K2Ac2NpS6 in #12 was studied in r2SCAN+rVV10, where its mean electron effective mass equals 8.70 electron masses.
V2IrPd in #59 was studied in r2SCAN, where its mean Bader charge (V) equals 1.12 e, its mean Bader charge (Ir) equals -1.42 e and its mean Bader charge (Pd) equals -0.83 e.
Sc2Rh4ZnIn in #166 was studied in r2SCAN, where its field gradient Vzz (Sc) equals 0.16 ×10²¹ V/m², its field gradient's asymmetry (Sc) equals 0.00, its quadrupole coupling size (Sc) equals 0.828 MHz, its highest NQR line (Sc) equals 0.177 MHz, its field gradient Vzz (Zn) equals -0.64 ×10²¹ V/m² and its field gradient's asymmetry (Zn) equals 0.00.
Within r2SCAN + SOC, C6H16Br4N2Pb in #14 is found to have a valence spin splitting of 0.00 meV, a valence spin splitting coefficient α of 0.00 eV Å, a conduction spin splitting of 0.00 meV and a conduction spin splitting coefficient α of 0.00 eV Å.